Computed values

gas-phase ion-pair formation e⁻ + ZnEt(nPr) → Zn(nPr)⁺ + C2H5⁻ + e⁻ by CCSD(T)//ωB97X-D3(BJ) (remark: not checked against measurements) -> minimum energy thermochemically required for the reaction at 0 K 9.97 eV
Co(OH)⁺ + F + 2e⁻ channel in electron ionization of gaseous CoF(OH) by B2GP-PLYP-D3(BJ)//ωB97X-D3(BJ) (remark: not checked against measurements; an electronic state is unsure) -> minimum energy thermochemically required for the reaction at 0 K 13.34 eV
gas-phase ion-pair formation e⁻ + VO(OiPr)3 → VO(OiPr)2⁻ + OiPr⁺ (rearranged) + e⁻ by B2GP-PLYP-D3(BJ)//ωB97X-D3(BJ) (remark: not checked against measurements) -> minimum energy thermochemically required for the reaction at 0 K 8.95 eV
TiCl(NH2)2⁺ + Cl + 2e⁻ channel in electron ionization of gaseous TiCl2(NH2)2 by PBE0-D3(BJ)//ωB97X-D3(BJ) (remark: not checked against measurements) -> minimum energy thermochemically required for the reaction at 0 K 11.42 eV
the gas-phase dissociative electron attachment e⁻ + SnEt2Cl2 → SnEtCl2⁻ + C2H5 by B2GP-PLYP-D3(BJ)//ωB97X-D3(BJ) (remark: not checked against measurements) -> minimum energy thermochemically required for the reaction at 0 K -0.40 eV
gas-phase DEA reaction CBrI3 + e⁻ → CI3⁻ + Br by B2GP-PLYP-D3(BJ)//ωB97X-D3(BJ) (remark: not checked against measurements) -> minimum energy thermochemically required for the reaction at 0 K -0.18 eV
gas-phase dissociative electron attachment e⁻ + ZnMe(vinyl) → Zn(vinyl) + CH3⁻ by PBE0-D3(BJ)//ωB97X-D3(BJ) (remark: not checked against measurements) -> minimum energy thermochemically required for the reaction at 0 K 3.16 eV
ionizing electron–RuI2(CO) collision producing RuI2 + CO⁺ + 2e in the gas phase by PBE0-D3(BJ)//ωB97X-D3(BJ) (remark: not checked against measurements) -> minimum energy thermochemically required for the reaction at 0 K 15.71 eV
gas-phase DEA reaction MoSCl4 + e⁻ → MoSCl3⁻ + Cl by PBE0-D3(BJ)//ωB97X-D3(BJ) (remark: not checked against measurements) -> minimum energy thermochemically required for the reaction at 0 K -0.93 eV
gas-phase dissociative ionization e⁻ + SbH2(NMe2) → SbH(NMe2) + H⁺ + 2 e⁻ by CCSD(T)//ωB97X-D3(BJ) (remark: not checked against measurements) -> minimum energy thermochemically required for the reaction at 0 K 16.26 eV
gas-phase dissociative electron attachment e⁻ + AlMe2(vinyl) → AlMe2⁻ + C2H3 by B2GP-PLYP-D3(BJ)//ωB97X-D3(BJ) (remark: not checked against measurements) -> minimum energy thermochemically required for the reaction at 0 K 3.10 eV
the gas-phase dissociative electron attachment e⁻ + TiCp(NH2) → TiCp⁻ + NH2 by B2GP-PLYP-D3(BJ)//ωB97X-D3(BJ) (remark: not checked against measurements; a ground state's spin is unsure) -> minimum energy thermochemically required for the reaction at 0 K 3.81 eV
gas-phase dissociative electron attachment e⁻ + Ge(dmamp)2 → Ge(dmamp)⁻ (rearranged) + dmamp, dmamp: 1-dimethylamino-2-methyl-2-propoxo by B2GP-PLYP-D3(BJ)//ωB97X-D3(BJ) (remark: not checked against measurements) -> minimum energy thermochemically required for the reaction at 0 K 4.25 eV
the gas-phase dissociative electron attachment e⁻ + SnMe2(NMe2) → SnMe(NMe2)⁻ + CH3 by PBE0-D3(BJ)//ωB97X-D3(BJ) (remark: not checked against measurements) -> minimum energy thermochemically required for the reaction at 0 K 0.77 eV
the gas-phase ion-pair formation e⁻ + CF2ClBr → CF2Br⁺ + Cl⁻ + e⁻ by B2GP-PLYP-D3(BJ)//ωB97X-D3(BJ) (remark: not checked against measurements) -> minimum energy thermochemically required for the reaction at 0 K 8.16 eV
CrOBr⁺ + O + 2e⁻ channel in electron ionization of gaseous CrO2Br by PBE0-D3(BJ)//ωB97X-D3(BJ) (remark: not checked against measurements; a ground state's spin is unsure) -> minimum energy thermochemically required for the reaction at 0 K 13.36 eV